According to TDDFT on the F centre (PBE0, in an embedded cluster), lithium fluoride (space group Fm3̄m, No. 225) has a TDDFT ⟨E_abs⟩ of the F center of 5.49 eV, a TDDFT transition energy of the lowest F-center sub-band of 5.49 eV and a F-band splitting from TDDFT of 0.00 eV. At the TDDFT on the F centre (PBE0, in an embedded cluster) level, K3Mg2Cl7 (space group I4/mmm) shows a TDDFT ⟨E_abs⟩ of the F center of 2.81 eV, a TDDFT transition energy of the lowest F-center sub-band of 2.68 eV and a F-band splitting from TDDFT of 0.19 eV. At the TDDFT on the F centre (PBE0, in an embedded cluster) level, BaClF (space group Pnma) shows a TDDFT ⟨E_abs⟩ of the F center of 2.87 eV, a TDDFT transition energy of the lowest F-center sub-band of 2.75 eV and a F-band splitting from TDDFT of 0.34 eV. According to TDDFT on the F centre (PBE0, in an embedded cluster), B2 rubidium iodide has a TDDFT ⟨E_abs⟩ of the F center of 1.97 eV, a TDDFT transition energy of the lowest F-center sub-band of 1.97 eV and a F-band splitting from TDDFT of 0.00 eV. At the TDDFT on the F centre (PBE0, in an embedded cluster) level, fluorite-type magnesium fluoride shows a TDDFT ⟨E_abs⟩ of the F center of 4.33 eV, a TDDFT transition energy of the lowest F-center sub-band of 4.33 eV and a F-band splitting from TDDFT of 0.00 eV. At the TDDFT on the F centre (PBE0, in an embedded cluster) level, lithium sulfide (space group P4₂/mnm, No. 136) shows a TDDFT ⟨E_abs⟩ of the F center of 2.80 eV, a TDDFT transition energy of the lowest F-center sub-band of 2.57 eV and a F-band splitting from TDDFT of 0.65 eV. According to TDDFT on the F centre (PBE0, in an embedded cluster), BaCs₂F₄ (space group I4/mmm, No. 139) has a TDDFT ⟨E_abs⟩ of the F center of 2.02 eV, a TDDFT transition energy of the lowest F-center sub-band of 1.84 eV and a F-band splitting from TDDFT of 0.56 eV.